gas-phase reaction between Al(CH₃)₂Cl and GeH₃ yielding Al(CH₃)₂ and GeH₃Cl by abstraction by ωB97X-D3(BJ) → Hirshfeld atomic charge of aluminum in product 1 0.37 e, r_Ge–Cl (new bond in product 2) 2.15 angstrom, Mayer bond order of the new Ge-Cl bond in the second product 1.01, Hirshfeld charge at the Ge center of the second product 0.33 e
gas-phase reaction between Al(CH₃)₃ and CF₃ yielding Al(CH₂)(CH₃)₂ and CHF₃ by abstraction by ωB97X-D3(BJ) → Hirshfeld atomic charge of aluminum in product 1 0.56 e, r_C–H (new bond in product 2) 1.10 angstrom, Mayer bond order of the new C-H bond in the second product 0.99, Hirshfeld charge at the C center of the second product 0.21 e